First-principles data

1. Nb5Mn4Rh (space group P4/mmm): PET-OMat-S (machine-learned potential) (remark: without LO-TO splitting) top zone-centre optical mode 280 cm⁻¹
2. Mg2Cd2HgTe5 (space group Cm): PET-MAD-S 1.6 (machine-learned potential) (remark: without LO-TO splitting) top zone-centre optical mode 263 cm⁻¹
3. IrCuHgGa (space group I4̄m2): PET-MAD-S 1.6 (machine-learned potential) (remark: doubtful: it relaxed to a cell whose proportions differ from the given one's by over 8%; without LO-TO splitting) top zone-centre optical mode 175 cm⁻¹
4. TiTaPt₂AlCu₃ (space group Pmm2): EAM (force field) (remark: doubtful: it relaxed to a cell whose proportions differ from the given one's by over 8%; without LO-TO splitting) top zone-centre optical mode 311 cm⁻¹
5. SrZrTi₂O₇ (space group C2): MACE-MPA-0+D3(BJ) (machine-learned potential) (remark: without LO-TO splitting) top zone-centre optical mode 808 cm⁻¹
6. Zn7CuO8 (space group P4/mmm): DFT (PBEsol) (remark: without LO-TO splitting) top zone-centre optical mode 467 cm⁻¹
7. Sr2ZrHfO6 (space group C2/m): SevenNet-0 (machine-learned potential) (remark: without LO-TO splitting) top zone-centre optical mode 774 cm⁻¹
8. Cd₅Hg₂Te₇ (space group R3m): Stillinger-Weber (force field) (remark: without LO-TO splitting) top zone-centre optical mode 203 cm⁻¹
9. RbSnBi (space group P6₃mc): DFT-LDA (remark: without LO-TO splitting) top zone-centre optical mode 152 cm⁻¹
10. ScYAl₂O₆ (space group P3̄m1): MACE-MPA-0 (machine-learned potential) (remark: without LO-TO splitting) top zone-centre optical mode 790 cm⁻¹
11. IrCu₅ (space group Cmmm): SevenNet-0 (machine-learned potential) (remark: without LO-TO splitting) top zone-centre optical mode 225 cm⁻¹
12. monoclinic benzene (C₆H₆) (space group P2₁/c), at 1.5 GPa: rVV10 (remark: without LO-TO splitting) top zone-centre optical mode 3131 cm⁻¹
13. NbMoC2 (space group P-6m2): HSE06 hybrid DFT (remark: without LO-TO splitting) top zone-centre optical mode 735 cm⁻¹
14. ScPt2Cd (space group P4/mmm): PET-MAD-S 1.6 (machine-learned potential) (remark: without LO-TO splitting) top zone-centre optical mode 214 cm⁻¹
15. Ta₄SnC₂As (space group P6̄m2): HSE06 hybrid DFT (remark: without LO-TO splitting) top zone-centre optical mode 664 cm⁻¹
16. Hf2Co2Ag (space group P4/mbm): DFT (PBEsol) (remark: without LO-TO splitting) top zone-centre optical mode 245 cm⁻¹